Computed values

DFT (PBEsol) predicts that randomly placed Ag atoms on Ta sites in elemental tantalum [Im-3m, No. 229] (6.0 per 100 lattice sites) has a typical Ag–Ag nearest-neighbor distance of 3.63 angstrom, a typical nearest-neighbor distance from Ag to Ta of 2.84 angstrom and a typical Ta–Ta nearest-neighbor distance of 2.80 angstrom.